Computed values

compound; symmetry; theory; formation energy per atom [eV per atom]; experiment
LiTiF4; I41md; r2SCAN+rVV10; -3.51; -
MnCrSbO6; P42nm; r2SCAN+U; -1.94; -
MoOCl3 (molybdenum oxytrichloride); P21/c; r2SCAN+rVV10; -1.42; MoOCl3 (phase not stated): formation enthalpy -623.08 kJ/mol
Ba2LaSbO6; C2/m; DFT-PBE; -2.59; -
Cs2AgIBr2; Pnma; HSEsol; -1.40; -
CdFeO2; C2/m; r2SCAN+U; -1.34; -
Li2BaSnS4; I-42m; r2SCAN+rVV10; -1.47; -
(Br2)(NH3)2; C2/m; r2SCAN+D4; -0.32; (Br2)(NH3)2 (solid): formation enthalpy -64.8 kcal/mol (298 K)
MnNiSi; P-62m; DFT-PBE; -0.45; -
Tl2Se; P-3m1; rev-vdW-DF2; -0.34; Tl2Se (phase not stated): formation enthalpy -22.12 kcal/mol (298 K)
Pd13Te5; I4/m; DFT-r2SCAN; -0.26; -
SrMnHf2O6; Pmn21; r2SCAN+U; -3.37; -
beta-rubidium oxalate; -; DFT-r2SCAN; -1.67; -
YNiTe; P4/nmm; DFT-PBE; -0.73; -
SrCaSi2N4; P21; DFT-r2SCAN; -1.37; -
Ir2InBi2; P63/mmc; DFT-r2SCAN; 0.02; -
BeTe (beryllium telluride); P4/nmm; DFT-r2SCAN; -0.34; -
KAgZnF6; R-3m; DFT-r2SCAN; -2.07; -
rhombohedral silver bismuth selenide; -; r2SCAN+D4; -0.33; AgBiSe2 (P-3m1): formation enthalpy -94.1 kJ/mol (298 K, EMF)
LiV5O8; R-3m; DFT-r2SCAN; -2.57; -
ZrSn2S6; P-31m; r2SCAN+rVV10; -0.87; -
Ba3Zn2Sb2Te2; R-3m; r2SCAN+rVV10; -1.25; -
BaBeSi2Te6; P1; DFT-r2SCAN; -0.57; -
AgNiCl4; P2/m; r2SCAN+U; -0.74; -
BaP2; C2221; r2SCAN+rVV10; -0.96; -
LuNi2H6; P6/mmm; DFT-r2SCAN; -0.36; -
ilmenite-type sodium manganese trichloride; -; DFT-r2SCAN; -1.81; formation enthalpy -214.5 kcal/mol (298 K, solution calorimetry)
CsV(SO4)2; P-3; DFT-r2SCAN; -1.93; -
ThFe12; I4/mmm; DFT-r2SCAN; 0.02; -
LuHCl2; P63/mmc; rev-vdW-DF2; -1.86; -
TlMgAlF6; Imma; DFT-PBE; -3.18; -
SrSe7O15; Pm; r2SCAN+rVV10; -1.00; -